DFT results

Formula  Symmetry  System  Theory  Remark  Result
TiW  Pm-3m  -  r2SCAN meta-GGA  -  R at 589 nm 42.75 %; 589 nm extinction coefficient 2.284; index of refraction at 193 nm 0.937; 193 nm extinction coefficient 2.735
AgSb  Pmma  -  r2SCAN meta-GGA  doubtful  R at 589 nm 75.13 %; index of refraction at 589 nm 2.027; 589 nm extinction coefficient 4.842
PtMnSe4  C2/m  -  r²SCAN+rVV10  -  R at 589 nm 47.14 %; index of refraction at 589 nm 3.739; 589 nm extinction coefficient 2.415; index of refraction at 193 nm 1.665; 193 nm extinction coefficient 1.320
ordered Fe2CoSi0.5Ge0.5  Pmn21  2 + 2 superlattice  r2SCAN meta-GGA  -  R at 589 nm 60.94 %; index of refraction at 589 nm 3.231; 589 nm extinction coefficient 3.897; index of refraction at 193 nm 2.161; 193 nm extinction coefficient 1.855